When hexagonal calcium monoaluminate is calculated with r²SCAN with independent particles and G0W0's gap, at 230 nm, the birefringence at 230 nm (if below the direct band gap) is 0.009 and the refractive index n at 230 nm (below the direct band gap) is 1.67.